Ce-doped m-HfO2 (P21/c), 9.38 cat% Ce, zero pressure, one Hf29Ce3O64 SQS by r2SCAN meta-GGA (remark: not checked against measurements) → relative energy with respect to the ferroelectric Pca2_1 phase -38.1 meV per formula unit
an isolated pair of neutral Ca and Y atoms, lowest electronic state found, spin-unrestricted by scalar-relativistic PBE0 (remark: unlike r2SCAN's) → N_α − N_β at R = 0.7 Å 1, N_α − N_β at R = 2 Å 1
amorphous InGaZnO4 of low density (4.75 g/cm³), In atom (neighbours O at 2.06, 2.11, 2.11, 2.20 and 2.23 Å; nearest metal Ga at 3.02 Å; 2.31 Å from the defect) at an O vacancy (charge +1; the missing O was bonded to 2 In and 1 Ga; nearest metals Ga at 1.7 Å, In at 2.3 Å, In at 2.3 Å, Ga at 3.3 Å and Zn at 3.3 Å) by HSE06 on r2SCAN geometries (remark: a learned potential made the glass; this form is never the stable one in HSE06) → s contribution to the local spin moment in the PAW sphere 0.010 electrons, p-orbital spin population in the atom's PAW sphere 0.002 electrons, on-site d spin population (PAW sphere) 0.001 electrons
C adatom on a freestanding 1T-phase PtSe2 monolayer by rev-vdW-DF2 (remark: the same atoms are lower as another defect; such values missed their lab check) → (+1/0) thermodynamic transition level above the valence band edge 0.13 eV, (+1/0) thermodynamic transition level below the conduction band edge 1.17 eV, (+1/0) charge transition level relative to the vacuum level -5.73 eV, (0/-1) thermodynamic transition level above the valence band edge 1.39 eV, (0/-1) thermodynamic transition level below the conduction band edge -0.09 eV, (0/-1) charge transition level relative to the vacuum level -4.47 eV